Computed values

rhombohedral NaLi2BiI6 (R3, no. 146), +3% isotropic strain within the (0001) plane by PBEsol → volume 35.5 Å³/atom
Bi2O2S (Pnnm), +0.5% uniaxial strain along [001] by HSE06 → longest distance from S to its first shell of neighbours 3.909 Å